Simulation summary

bcc W Σ3 (111)[1-10] symmetric tilt GB with Si at the boundary, boundary loaded with 1.44 solute atoms per nm² / r2SCAN (remark: this method missed its lab check) / segregation energy at the most stable site, relative to the most stable site in bulk W (negative = bound) -1.65 eV